First-principles data

Formula  Symmetry  Case  Functional  Remark  Result
CuGa$_2$Ni$_3$Ti$_2$  P3m1, trigonal  -  PET-OMat-S (machine-learned potential)  -  arithmetic mean of the Voigt and Reuss shear moduli 56.33 GPa; Hill-averaged Young's modulus 149.7 GPa; elastic stiffness c11 240.5 GPa; elastic stiffness c12 116.7 GPa; elastic stiffness c13 89.56 GPa; elastic stiffness c33 240.4 GPa
TaPdPtNi  P4/nmm  1 + 1 superlattice  SevenNet-0 (machine-learned potential)  -  arithmetic mean of the Voigt and Reuss shear moduli 49.01 GPa; Hill-averaged Young's modulus 136.2 GPa; Poisson's ratio ν$_H$ in the Hill approximation 0.390
LiLuPdGe  F-43m  -  SevenNet-0 (machine-learned potential)  -  arithmetic mean of the Voigt and Reuss shear moduli 11.68 GPa; Hill-averaged Young's modulus 33.57 GPa; elastic stiffness c11 91.03 GPa; elastic stiffness c12 87.07 GPa; elastic stiffness c44 30.12 GPa; Poisson's ratio ν$_H$ in the Hill approximation 0.437
BiInSeTe  P3m1, trigonal  superlattice with 3/3 periodicity  PBEsol  -  arithmetic mean of the Voigt and Reuss shear moduli 24.16 GPa; Hill-averaged Young's modulus 60.45 GPa; Poisson's ratio ν$_H$ in the Hill approximation 0.251; polycrystalline P-wave velocity 3.124 km/s; transverse sound velocity v$_t$ of the polycrystalline aggregate 1.801 km/s; Debye temperature Θ$_D$ from the average sound velocity 192.5 K
KRbBr2F2  No. 65  (1,1) superlattice  PET-MAD-S 1.6+D3(BJ) (machine-learned potential)  -  arithmetic mean of the Voigt and Reuss shear moduli 9.39 GPa; Hill-averaged Young's modulus 25.07 GPa; Poisson's ratio ν$_H$ in the Hill approximation 0.335; polycrystalline P-wave velocity 3.245 km/s; transverse sound velocity v$_t$ of the polycrystalline aggregate 1.617 km/s; Debye temperature Θ$_D$ from the average sound velocity 185.1 K
CeO$_4$Sn  R$\bar{3}$m, rhombohedral  superlattice with 2/2 periodicity  PET-OMat-S (machine-learned potential)  -  arithmetic mean of the Voigt and Reuss shear moduli 59.22 GPa; Hill-averaged Young's modulus 159.6 GPa; Poisson's ratio ν$_H$ in the Hill approximation 0.348; polycrystalline P-wave velocity 5.969 km/s; transverse sound velocity v$_t$ of the polycrystalline aggregate 2.883 km/s; Debye temperature Θ$_D$ from the average sound velocity 415.3 K
Au$_2$TaWZr$_4$  P4/mmm, tetragonal  superlattice with 1/1 periodicity  SevenNet-l3i5 (machine-learned potential)  -  arithmetic mean of the Voigt and Reuss shear moduli 24.77 GPa; Hill-averaged Young's modulus 70.04 GPa; elastic stiffness c11 173.5 GPa; elastic stiffness c12 99.08 GPa; elastic stiffness c13 130.0 GPa; elastic stiffness c33 154.2 GPa
NY$_3$Zn  Pm$\bar{3}$m, cubic  -  PET-MAD-S 1.6 (machine-learned potential)  -  arithmetic mean of the Voigt and Reuss shear moduli 53.48 GPa; Hill-averaged Young's modulus 130.2 GPa; elastic stiffness c11 151.5 GPa; elastic stiffness c12 39.58 GPa; elastic stiffness c44 51.87 GPa; highest zone-center phonon frequency of the computed cell 381.6 1/cm
AuGeLa$_2$SiZn  P$\bar{6}$m2, hexagonal  superlattice with 1/1 periodicity  PET-MAD-S 1.6 (machine-learned potential)  -  arithmetic mean of the Voigt and Reuss shear moduli 40.13 GPa; Hill-averaged Young's modulus 101.3 GPa; elastic stiffness c11 137.3 GPa; elastic stiffness c12 50.35 GPa; elastic stiffness c13 43.87 GPa; elastic stiffness c33 99.05 GPa
AuHfSc$_2$  P4/mmm, tetragonal  -  PET-OMat-S (machine-learned potential)  -  arithmetic mean of the Voigt and Reuss shear moduli 36.26 GPa; Hill-averaged Young's modulus 94.84 GPa; elastic stiffness c11 129.1 GPa; elastic stiffness c12 53.33 GPa; elastic stiffness c13 70.33 GPa; elastic stiffness c33 96.42 GPa
MoW  P4/nmm, tetragonal  superlattice with 4/4 periodicity  r2SCAN  doubtful: differences from other cells or methods may come from unequal k-meshes, smearings or other settings  arithmetic mean of the Voigt and Reuss shear moduli 135.1 GPa; Hill-averaged Young's modulus 351.8 GPa
MoPd$_3$  I4/mmm, tetragonal  -  EAM (force field)  -  arithmetic mean of the Voigt and Reuss shear moduli 31.45 GPa; Hill-averaged Young's modulus 88.11 GPa; elastic stiffness c11 165.5 GPa; elastic stiffness c12 137.6 GPa; elastic stiffness c13 139.5 GPa; elastic stiffness c33 167.7 GPa
CaMgP$_4$Pb$_2$  I$\bar{4}$, tetragonal  superlattice with 1/1 periodicity  PET-OMAD-S+D3(BJ) (machine-learned potential)  -  arithmetic mean of the Voigt and Reuss shear moduli 9.33 GPa; Hill-averaged Young's modulus 26.32 GPa; highest zone-center phonon frequency of the computed cell 329.4 1/cm; Poisson's ratio ν$_H$ in the Hill approximation 0.411; polycrystalline P-wave velocity 3.668 km/s; transverse sound velocity v$_t$ of the polycrystalline aggregate 1.425 km/s
Cr3Cu  Pm-3n  -  SevenNet-0 (machine-learned potential)  -  arithmetic mean of the Voigt and Reuss shear moduli 61.86 GPa; Hill-averaged Young's modulus 170.4 GPa; elastic stiffness c11 341.6 GPa; elastic stiffness c12 176.5 GPa; elastic stiffness c44 50.92 GPa; highest zone-center phonon frequency of the computed cell 280.0 1/cm
AgCdNaSe$_2$  P3m1, trigonal  -  PET-OMAD-S (machine-learned potential)  -  arithmetic mean of the Voigt and Reuss shear moduli 12.96 GPa; Hill-averaged Young's modulus 34.55 GPa; elastic stiffness c11 67.62 GPa; elastic stiffness c12 36.88 GPa; elastic stiffness c13 19.18 GPa; elastic stiffness c33 42.06 GPa
SiGeS4  I-4  1 + 1 superlattice  PET-OMat-S (machine-learned potential)  -  arithmetic mean of the Voigt and Reuss shear moduli 15.69 GPa; Hill-averaged Young's modulus 37.92 GPa; highest zone-center phonon frequency of the computed cell 507.8 1/cm; Poisson's ratio ν$_H$ in the Hill approximation 0.208; polycrystalline P-wave velocity 4.052 km/s; transverse sound velocity v$_t$ of the polycrystalline aggregate 2.460 km/s